Simulation summary

compound	case	method	remark	E°_red (vs. SHE) [V]
reduction half-reaction of [WOF4(H2O)]⁻ in aqueous solution, [WOF4(H2O)]⁻ + H⁺ + e⁻ → [WF4(OH)(H2O)]⁻	-	r²SCAN-D4/SMD//B3LYP-D4 with 12 explicit outer waters	the method's mean absolute error on like measurements is 0.30 V	-0.93
aqueous [Cu(NH3)2(H2O)4]³⁺/²⁺ couple	-	PBE0-D3(BJ)/SMD//B3LYP-D4 with 12 explicit outer waters	the method's mean absolute error on like measurements is 0.19 V	2.46
aqueous [WOF2(OH)(H2O)2] + H⁺ + e⁻ ⇌ [WF2(OH)2(H2O)2]	-	PBE0-D3(BJ)/SMD//B3LYP-D4 with no outer waters	the same calculation in ωB97M-V/SMD missed its lab check; the method's mean absolute error on like measurements is 0.38 V	-0.78
half-cell reaction [Cu(H2PO2)(H2O)5]⁺(aq) + e⁻ ⇌ [Cu(H2PO2)(H2O)2](aq) + 3 H2O in water	ligand, in any protonation state: hypophosphite	PBE0-D3(BJ)/SMD//B3LYP-D4 with 12 explicit outer waters	the method's mean absolute error on like measurements is 0.19 V	0.28
one-electron reduction of aqueous [Cu(H3SiO4)2(H2O)4] to [Cu(H3SiO4)2]⁻ and 4 H2O	ligand, in any protonation state: silicate	ωB97M-V/SMD//B3LYP-D4 with no outer waters and a literature proton hydration energy	this method missed its lab check; the method's mean absolute error on like measurements is 0.49 V	0.66
half-cell reaction [Cu(C2H3O3)(H2O)4]⁺(aq) + e⁻ ⇌ [Cu(C2H3O3)(H2O)](aq) + 3 H2O in water	ligand, in any protonation state: glycolate	PBE0-D3(BJ)/SMD//B3LYP-D4 with no outer waters and a literature proton hydration energy	the same calculation in ωB97M-V/SMD missed its lab check; the method's mean absolute error on like measurements is 0.38 V	0.38
the aqueous half-reaction [VF5(OH)]⁻ + H⁺ + e⁻ ⇌ [VF5(H2O)]⁻	-	PBE0-D3(BJ)/SMD//B3LYP-D4 with no outer waters	the same calculation in ωB97M-V/SMD missed its lab check; the method's mean absolute error on like measurements is 0.38 V	1.84
aqueous [MoOCl2(OH)3]²⁻/[MoCl2(OH)4]²⁻ redox pair with addition of one H⁺	-	ωB97M-V/C-PCM//B3LYP-D4 with no outer waters	the same calculation in ωB97M-V/SMD missed its lab check	-0.15
aqueous half-reaction [VOF(H2O)4]⁺ + e⁻ ⇌ [VF(OH)2(H2O)3]	-	ωB97M-V/SMD//B3LYP-D4 with 12 explicit outer waters	the method's mean absolute error on like measurements is 0.19 V	0.34
single-electron reduction [MoO2F(OH)(H2O)2] → [MoOF(OH)3(H2O)]⁻ in aqueous solution	-	PBE0-D3(BJ)/SMD//B3LYP-D4 with no outer waters and a literature proton hydration energy	the same calculation in ωB97M-V/SMD missed its lab check; the method's mean absolute error on like measurements is 0.38 V	-0.18
the aqueous half-reaction [Ce(C10H12N2O8)(H2O)2] + e⁻ ⇌ [Ce(C10H12N2O8)(H2O)2]⁻	ligand, in any protonation state: ethylenediaminetetraacetate	ωB97M-V/SMD//B3LYP-D4 with no outer waters and a literature proton hydration energy	this method missed its lab check; the method's mean absolute error on like measurements is 0.49 V	1.20
the aqueous half-reaction [WO2Cl(OH)(H2O)2] + e⁻ ⇌ [WOCl(OH)3(H2O)]⁻	-	r²SCAN-D4/SMD//B3LYP-D4 with 12 explicit outer waters	the method's mean absolute error on like measurements is 0.30 V	-0.75
one-electron reduction of aqueous [Cu(C7H6N2)(H2O)5]²⁺ to [Cu(C7H6N2)(H2O)2]⁺ and 3 H2O	ligand, in any protonation state: benzimidazole	ωB97M-V/SMD//B3LYP-D4 with no outer waters and a literature proton hydration energy	this method missed its lab check; the method's mean absolute error on like measurements is 0.49 V	0.86
the aqueous half-reaction [MoO2Cl2(OH)(H2O)]⁻ + e⁻ ⇌ [MoOCl2(OH)3]²⁻	-	ωB97M-V/SMD//B3LYP-D4 with 12 explicit outer waters	the method's mean absolute error on like measurements is 0.19 V	0.15
aqueous half-reaction [GeF(OH)3(H2O)] + 2 e⁻ ⇌ [GeOF(OH)]²⁻ + 2 H2O	-	ωB97M-V/SMD//B3LYP-D4 with 12 explicit outer waters	the method's mean absolute error on like measurements is 0.19 V	-0.90
aqueous half-reaction [TiOF4]²⁻ + H2O + H⁺ + e⁻ ⇌ [TiF4(OH)(H2O)]²⁻	-	r²SCAN-D4/SMD//B3LYP-D4 with no outer waters	the same calculation in ωB97M-V/SMD missed its lab check; the method's mean absolute error on like measurements is 0.26 V	-1.28
aqueous half-reaction [VOF(OH)2] + H2O + e⁻ ⇌ [VOF(OH)2(H2O)]⁻	-	r²SCAN-D4/SMD//B3LYP-D4 with no outer waters and a literature proton hydration energy	the same calculation in ωB97M-V/SMD missed its lab check; the method's mean absolute error on like measurements is 0.26 V	-0.21
aqueous half-reaction [WOF2(OH)2]⁻ + H2O + H⁺ + e⁻ → [WF2(OH)3(H2O)]⁻	-	LC-ωPBE-D3(BJ)/SMD//B3LYP-D4 with no outer waters	the same calculation in ωB97M-V/SMD missed its lab check; the method's mean absolute error on like measurements is 0.44 V	-1.03
aqueous [Co(C3H4N2)(H2O)5]³⁺/²⁺ couple	ligand, in any protonation state: imidazole	ωB97M-V/SMD//B3LYP-D4 with 12 explicit outer waters	the method's mean absolute error on like measurements is 0.19 V; a species may have a lower form	1.46
aqueous [WOF3(OH)(H2O)] + H⁺ + e⁻ ⇌ [WOF3(H2O)2]	-	ωB97M-V/C-PCM//B3LYP-D4 with no outer waters	the same calculation in ωB97M-V/SMD missed its lab check	-0.29
electrode reaction [Cu(C4H2O4)(H2O)3](aq) + e⁻ → [Cu(C4H2O4)(H2O)3]⁻(aq)	ligand, in any protonation state: maleate	r²SCAN-D4/SMD//B3LYP-D4 with 12 explicit outer waters	the method's mean absolute error on like measurements is 0.30 V	-0.12
the aqueous half-reaction [WO2F(OH)(H2O)2] + H⁺ + e⁻ ⇌ [WOF(OH)2(H2O)2]	-	r²SCAN-D4/SMD//B3LYP-D4 with no outer waters	the same calculation in ωB97M-V/SMD missed its lab check; the method's mean absolute error on like measurements is 0.26 V	-0.84
aqueous [As(C2O4)(OH)4]⁻/[As(C2O4)(OH)2]⁻ redox couple (reduction consumes 2 H⁺ and 2 e⁻ and releases 2 H2O)	ligand, in any protonation state: oxalate	ωB97M-V/C-PCM//B3LYP-D4 with no outer waters	the same calculation in ωB97M-V/SMD missed its lab check	0.44
aqueous half-reaction [Te(OH)6] + 2 e⁻ ⇌ [TeO3]²⁻ + 3 H2O	-	DLPNO-CCSD(T)/CBS//B3LYP-D4 plus ωB97M-V/SMD solvation with no outer waters and a literature proton hydration energy	the same calculation in ωB97M-V/SMD missed its lab check; the method's mean absolute error on like measurements is 0.29 V	0.32